DFT results

Compound  Case  Functional  Remark  Oxygen-17 quadrupolar coupling C_Q [MHz]
InGaZnO₄ (amorphous, quench rate = 3 K/ps)  O atom (bonded to 1 In, 1 Ga and 1 Zn; 2.86 Å from the defect) at an O vacancy holding one H (charge -1; as H on metal; the missing O was bonded to 3 In; nearest metals In at 1.9 Å, In at 1.9 Å, In at 2.0 Å, Zn at 2.9 Å and Ga at 3.5 Å)  LAK on r2SCAN geometries  such values missed their lab check; a learned potential made the glass; metals trap two of the electrons, and in HSE06 such forms are almost never as stable as charge +1; includes a lasting rearrangement of the glass  4.60